Calculated properties

Task: estimate the r2SCAN+rVV10 result for Rh_5 cluster on uncovered β-Mo₂N(001) (lowest form found, unreacted with the surface) (remark: this method missed its lab check; rests on an intact structure that is metastable against reacting with the surface; the slab's magnetism may be an artefact).
Answer: energy required to break up into separate 3- and 2-atom clusters on the surface 1.30 eV

Q: What does DFT (LDA) give for Ga-doped polar orthorhombic ZrO₂ (Pca2₁) with Ga on 6.25% of cation sites and charge-compensating vacancies on 1.56% of O sites ((111) film at -1% biaxial strain, one quasi-random Zr30Ga2O63 cell, single domain, axis 1 the long one and 3 along the polarization as counted from fluorite) (remark: not checked against measurements; the polar phase is strongly distorted; functionals disagree widely)?
A: The d33,f along the film normal is -13.65 pm/V.

Q: What does r2SCAN ΔSCF give for an O atom (neighbours Ga at 1.85 Å (which has 4 O), Ga at 1.99 Å (5 O), In at 2.24 Å (6 O), In at 2.47 Å (6 O); 2.54 Å from the defect) at an O vacancy (charge +2; the missing O was bonded to 1 In and 2 Ga; nearest metals Ga at 2.1 Å, In at 2.4 Å, Ga at 2.5 Å, Ga at 3.2 Å and Ga at 3.4 Å) in amorphous In-Ga-Zn oxide (In:Ga:Zn = 1:2:1) (remark: not checked against measurements; a learned potential made the glass; without the cell's charged background, about 0.2 eV higher per unit of positive charge)?
A: The O 1s BE shift vs. mean O BE of the defect-free film is 0.60 eV.

Q: What does optB88-vdW//r2SCAN+rVV10 give for the reaction O-H* + RuCp2 → O-Ru(C5H5)* + CpH (RuCp2 = bis(cyclopentadienyl)ruthenium) on hydroxylated m-ZrO₂(1̄11) with 4.5 bridging OH/nm² (1.33 nm² cell) (remark: r2SCAN+rVV10 missed its lab check on barriers)?
A: The Ea from the adsorbed state is 1.84 eV and the apparent activation energy relative to the separated reactants is 0.93 eV.

Q: What does r2SCAN+rVV10//rev-vdW-DF2 give for the reaction Rh(hfac)* + O* → Rh(CF3C(O)CC(CF3)O)* + OH* on Rh(111) (hfac: hexafluoroacetylacetonate) (remark: this method puts whole depositions too far uphill; the slab's lower magnetic state isn't used)?
A: The ΔE_rxn (species adsorbed separately) is 0.10 eV.

Task: estimate the HISS result for interstitial O in amorphous In-Ga-Zn-O with an In:Ga:Zn atomic ratio of 2:1:3 (at a site where it rests at charge 0 as a peroxide ion, with O bonded to Zn at 1.90 Å, Zn at 2.05 Å, and O bonded to Zn at 2.08 Å, Zn at 2.12 Å, In at 2.14 Å) (remark: a learned potential made the glass; not checked against measurements, and a related check on crystals missed; a single hole may be bound too weakly; one site in one model).
Answer: (0/-1) level's depth below the conduction band minimum 1.39 eV, (-1/-2) level's depth below the conduction band minimum 1.43 eV, acceptor ionization energy (0/-1) 1.78 eV and (-1/-2) level relative to the valence band maximum 1.73 eV

Q: What does PBE0-D3(BJ)//ωB97X-D3(BJ) give for the gas-phase dissociation SiH3(tBu) → SiH3 + tBu (remark: not checked against measurements)?
A: The bond dissociation energy (BDE) at 0 K is 3.12 eV.

Task: estimate the rev-vdW-DF2 result for the band of the torsion of OH bonded to Si (the lower in wavenumber of 2 such; one mode per cell) at the reacting site after the step O-H* + SiPh(OMe)3 → O-SiPh(OMe)2* + MeOH on α-cristobalite SiO2(101) with 4.9 single silanols per nm² (1.6 nm² cell) (remark: such values missed their lab check in r2SCAN+rVV10; the product may have lower forms; less sure, as it couples to atoms that were held).
Answer: ω_harm 623 cm^-1

Task: estimate the a collision-limit estimate on PBE0-D3(BJ) result for the gas-phase reaction BH2(NMe2) → BH2 + NMe2 (remark: not checked against measurements).
Answer: upper limit of log10 k∞ (k∞ in s⁻¹) at 200 °C -40.2, upper limit of log10 k∞ (k∞ in s⁻¹) at 300 °C -29.8 and upper limit of log10 k∞ (k∞ in s⁻¹) at 400 °C -22.4

Q: What does PBE0-D3(BJ)//ωB97X-D3(BJ) give for the gas-phase dissociative electron attachment e⁻ + Fe(allyl)2 → Fe(allyl) + allyl⁻ (remark: not checked against measurements; a ground state's spin is unsure)?
A: The 0 K thermochemical threshold energy is 2.62 eV.

Task: estimate the scalar-relativistic Hartree-Fock result for an isolated pair of neutral Ti and Pt atoms (lowest electronic state found, relative to the separate atoms) (remark: not checked against measurements; lacks spin-orbit coupling, which matters here).
Answer: energy relative to the separated atoms at R = 1.6 Å 8.045 eV, energy relative to the separated atoms at R = 1.8 Å 2.758 eV and energy relative to the separated atoms at R = 2 Å 0.782 eV

Task: estimate the ωB97X-D3(BJ) result for gaseous Ta(NtBu)(NH2)⁺ (doublet, cation of: amido(tert-butylimido)tantalum).
Answer: minimum Ta–N distance between central atom and ligand 1.712 angstrom, maximum Ta–N distance (central atom to ligand) 1.915 angstrom and angle N-Ta-N 100 °

Q: What does B2GP-PLYP-D3(BJ)//ωB97X-D3(BJ) give for the gas-phase dissociative ionization e⁻ + HfCpMe → HfMe + Cp⁺ + 2 e⁻ (remark: not checked against measurements)?
A: The 0 K thermochemical threshold energy is 12.65 eV.

Q: What does HSE06 on r2SCAN geometries give for trigonal La₂O₃ in No. 164 (A-type structure, in shear on (11-20) along [0001], other stresses relaxed) (remark: the same calculation in r2SCAN missed its lab check; the indices depend on the axes' setting, which may be turned 180° about c from the usual one)?
A: The theoretical shear strength estimated at the r2SCAN peak-stress strain is 6.50 GPa.

Q: What does DFT (r2SCAN) give for bcc Mo(110) with a thin Al₂O₃ capping layer made by melt-quenching (layer of 49 atoms per nm², mean of 2 samples, 112 Å² surface cell) (remark: not checked against measurements; a learned potential made the layer)?
A: The fraction of reflected electrons with conserved in-plane wavevector is 0.40 and the fraction of electrons reflected into a different band is 0.37.

Q: What does RPBE give for a hafnium dopant on a silicon site in orthorhombic NiSi in No. 62 (remark: not checked against measurements)?
A: The defect formation energy relative to the lowest-energy Hf site at the Ni-rich limit where a native defect becomes spontaneous is 0.00 eV, the defect formation energy relative to the lowest-energy Hf site at the Si-rich limit where a native defect becomes spontaneous is 1.26 eV and the ΔEf relative to the most stable Hf site (midpoint chemical potentials) is 0.00 eV.

Q: What does LAK with a full core hole on r2SCAN geometries give for an O atom (neighbours Ga at 1.84 Å (which has 4 O), Zn at 1.87 Å (4 O), In at 2.15 Å (5 O)) in amorphous In-Ga-Zn oxide (In:Ga:Zn = 4:1:1) (defect-free, quenched sample 4, 1 eV broadening, energy scale calibrated to ZnO's measured peak) (remark: such values missed their lab check; a learned potential made the glass)?
A: The O K-edge absorption onset at a cross section of 0.25 Mb is 531.99 eV, the centroid energy of the O K-edge absorption spectrum between 528 and 548 eV is 538.70 eV, the location of the 1st of 4 maxima in the O K-edge absorption cross-section is 533.3 eV, the position of the 2nd of 4 oxygen K-edge absorption peaks is 535.0 eV, the position of the 3rd of 4 oxygen K-edge X-ray absorption peaks is 539.1 eV and the O K-edge XAS peak position (4th of 4 peaks) is 547.2 eV.

Task: estimate the r2SCAN+rVV10 result for a (110) SrTiO₃/BaZrO₃ perovskite SL (2 and 2 cation planes in turn, stress-free, space group P2) (remark: not checked against measurements; its symmetry isn't settled).
Answer: ECoN(Ba) 11.6, Δr_max(Ba) from the ideal site 0.14 angstrom, average Ti–ligand bond length 1.934 angstrom, shortest Ti–X bond (X = any bonded atom) 1.815 angstrom, ECoN(Ti) 5.2 and Δr_max(Ti) from the ideal site 0.23 angstrom

Task: estimate the transition-state theory on ωB97M-V//r2SCAN+rVV10 result for dichlorobis(cyclopentadienyl)hafnium adsorbed on a full inhibitor layer of (dimethylamino)trimethylsilane (bound by SiMe3(NMe2) + H* → SiC3H9* + C2H7N; 2.5 per nm²), less one molecule per cell, on a-HfO₂ with an OH site density of 6.7 sites/nm² (1.19 nm² cell) (remark: not checked against measurements; one patch of a glass that a learned potential made; with estimated vibrations).
Answer: Arrhenius activation energy of molecular desorption at 250 °C 1.13 eV, log10(k_des/s⁻¹) for molecular desorption at 150 °C 4.2, log10(k_des/s⁻¹) for molecular desorption at 250 °C 6.8 and log10(k_des/s⁻¹) for molecular desorption at 350 °C 8.5

Q: What does HSE06 (partly with r2SCAN force constants) + T-matrix and Boltzmann transport give for an iron dopant on a silicon site in 3C-SiC in No. 216 (neutral, 1e20 defects/cm³, 300 K, relaxation-time approximation) (remark: the same calculation in r2SCAN missed its lab check; may not be converged in the phonon mesh; from a small supercell, whose images affect the defect strongly)?
A: The phonon frequency at 50% cumulative lattice thermal conductivity is 3.4 THz and the phonon mean free path Λ corresponding to a normalized cumulative thermal conductivity of 50% is 1100 nm.

Q: What does transition-state theory on optB88-vdW//r2SCAN+rVV10 give for the reaction SiH4 → SiH3* + H* (opening one of the surface's Si-Si bonds) on Si(110) slab with one H adsorbed on each Si atom of the top layer (1.25 nm² cell, gas at 10 Pa) (remark: r2SCAN+rVV10 missed its lab check on sticking probabilities; with estimated vibrations)?
A: The log10 of the forward rate constant from the adsorbed state (s⁻¹) at 250 °C is -13.4.

Task: estimate the ωB97M-V//ωB97X-D3(BJ) result for the gas-phase dissociative ionization e⁻ + HfCl(NMe2) → Hf(NMe2) + Cl⁺ + 2 e⁻ (remark: not checked against measurements; the spin-orbit correction may lower a closed shell slightly too much).
Answer: 0 K thermochemical threshold energy 18.22 eV

Q: What does B2GP-PLYP-D3(BJ)//ωB97X-D3(BJ) give for gaseous SiH2(NMe3) (name: dihydrido(trimethylamine)silicon) (remark: not checked against measurements; the ion is at best metastable; a dipole-bound anion wouldn't show in this basis)?
A: The EA (adiabatic, anion made up of loosely associated fragments) is -0.23 eV.

Task: estimate the r2SCAN-D4//ωB97X-D3(BJ) result for dissociative electron capture by gaseous CF₂ClI to give CF₂I⁻ and atomic chlorine (remark: not checked against measurements).
Answer: 0 K thermochemical threshold energy 0.93 eV

Task: estimate the HSE06 ΔSCF on r2SCAN geometries result for an arsenic dopant on a nitrogen site in beta-Si₃N₄ in No. 176 (charge +2, on the N site with 3 Si at 1.73 Å, atom: Si with 3 N at 1.69 to 1.70 Å and 1 As at 2.24 Å, 2.2 Å from the defect) (remark: such values missed their lab check; the frozen core may make Si's shifts 10 to 20% too large).
Answer: Si 2p core-level shift relative to the perfect crystal 0.86 eV

Task: estimate the hybrid DFT (HSE06) result for Si replacing Hf in the Pt(111)/m-HfO₂(010)/Pt(111) MIM stack (3.2 Å from the electrode's outer plane at interface 1, in the monoclinic HfO2, at a site bonded to 7 O, 9.4×10¹³ per cm²) (remark: one site in one model; the defect moves or rebonds away from this site; run without spin).
Answer: ΔN_Bader of the electrode due to the defect (positive for electrons gained) -0.10 and atoms-in-molecules (AIM) net charge on the silicon atom 3.30 e

Q: What does r2SCAN on HSE06 geometries give for a silver dopant on a gallium site in monoclinic InGaZnO₄ in No. 10 (Ga and Zn ordered in rows, charge -1, spin 1/2, about Cs symmetry, nucleus: O with 1 Ga at 1.90 Å, 2 Zn at 2.02 Å and 1 Ag at 2.15 Å, 2.15 Å from the atom with the most spin)?
A: The ∫(ρ↑ − ρ↓) dV over the atom's Voronoi cell is 0.171 electrons.

Task: estimate the DFT (r2SCAN) result for the O interstitial at the 61.9° Σ17 (1 5̄ 5)/(7̄ 1̄ 1) asymmetric GB of CaF2-type CoSi₂ (site ranked 26 of 77 from the most stable by a learned potential, 0.99 solute atoms per nm²) (remark: may depend on the cell's size).
Answer: closest O-Si approach 1.73 angstrom and Voronoi volume of the O solute 10.3 Å³

Q: What does DFT (r2SCAN) give for Ru on Al's site at the antiphase boundary on (110) in NiAl in Pm-3m (with a shift of 1/2[1-11], after sliding sideways from the ideal structure)?
A: The Bader charge on Ru at the site closest to the fault plane is -1.28 e, the shortest interatomic distance from Ru at the site adjacent to the fault plane (closest site) is 2.511 angstrom, the Q_Bader(Ru), far from the fault is -0.87 e, the shortest bond length of Ru in the bulk-like region away from the fault is 2.561 angstrom and the relaxation volume far from the fault is 1.5 Å³.

Task: estimate the DFT (r2SCAN) result for hexagonal WC in No. 187.
Answer: average Bader charge of W 1.49 e and average Bader charge of C -1.49 e

Q: What does PBEsol ΔSCF on r2SCAN+rVV10 geometries give for a surface Ti atom (bonded to 8 Si, and to F of the adsorbate; level with the adsorbate-free surface's top heavy atom) beside intact adsorbed hexafluoroacetylacetone (enol) on bare C54-TiSi2(001) (coverage 0.64 per nm²) (remark: its lab check passed, but had no case like this; the thin slab distorts; the surface is metastable, as it has a lower form)?
A: The binding energy offset of the titanium 2p3/2 photoemission peak from the substrate's own peak is 0.50 eV.

Q: What does r2SCAN+rVV10 give for α-Al₂O₃ (0001), hydroxylated to 15.3 bridging OH per nm², with 4.4 HCl adsorbed per nm² (1.37 nm² cell) (remark: from a provisional projection)?
A: The average H–Cl ICOHP of added H bonded to 1 Cl is -6.82 eV and the average covalent bond order ICOBI between H and Cl for newly added H bonded to 1 Cl is 0.74.